Calculated properties

## SnNi2Sb (space group #59), cadmium at the antimony position (CdSb), sublattice concentration 1/8
vdW-DF2 results
remark: doubtful: it includes the strain energy of another functional's geometry
substitution energy: 0.11 eV

## Mg3HgS4 (space group P-43m), Na substituting for Mg, 1 in 12
DFT (PBEsol) results
substitution energy: 2.57 eV

## FeSi-type RuSi (space group P213), Re substituting for Ru, 1 in 16
r2SCAN meta-GGA results
substitution energy: 0.94 eV

## VTi2Zr2C5 (space group #166), boron at the carbon position (B_C) (next to 3 Ti and 3 Zr), sublattice concentration 1/20
HSE06 hybrid DFT results
substitution energy: 1.19 eV

## Sc6Y2O (space group #225), titanium at the yttrium position (TiY), sublattice concentration 1/8
r2SCAN meta-GGA results
substitution energy: 0.16 eV

## ordered Sn0.125Ge0.25Si0.625 (space group #38), carbon at the tin position (CSn), sublattice concentration 1/4
HSE06 hybrid DFT results
remark: doubtful: it includes the strain energy of another functional's geometry
substitution energy: 0.95 eV

## ordered Ge2.75Si0.25C (space group #6), boron at the carbon position (BC) (site 1 of 4), sublattice concentration 1/8
r2SCAN-L results
remark: doubtful: it includes the strain energy of another functional's geometry
substitution energy: -1.30 eV

## Zr5TaSb2 (space group C2/c), Pb substituting for Sb, 1 in 8
r2SCAN+SOC results
remark: doubtful: it includes the strain energy of another functional's geometry
substitution energy: 1.16 eV